Calculated properties

[DSH] InGaScAsS3 [Cm, monoclinic]: computed band gap = 1.91 eV
[PBEsol on HSE06 bands + SOC] half-Heusler LiMgN: electron mobility at 300 K (mean over directions) = 347.5 cm²/(V s), hole mobility at 300 K (mean over directions) = 23.83 cm²/(V s)
[PBEsol] Zr2Co [I4/mcm]: density of states within about 0.4 eV of the Fermi level = 1.185 states/eV per atom, highest zone-centre vibration of the computed cell = 206.2 cm⁻¹
[r2SCAN+SOC] W2Mo4C5Si [P3m1, trigonal]: density of states within about 0.4 eV of the Fermi level = 0.321 states/eV per atom